Simulation summary

MnO in R-3m by DFT (PBE) → computed direct band gap 1.41 eV
Re2CuO8 in C2/m by HSE06 hybrid DFT → computed direct band gap 4.13 eV
TaNBr2 in P21/m by HSE06 hybrid DFT → computed direct band gap 2.79 eV, mass density 4.24 g/cc, E_compound − E_competing phases 7 meV/atom
FeOF in P21/c by HSE06 hybrid DFT → computed direct band gap 4.17 eV, mass density 4.12 g/cc [observed: FeOF (rutile, P42/mnm): density 4.53 g/cm³ (directly observed density)]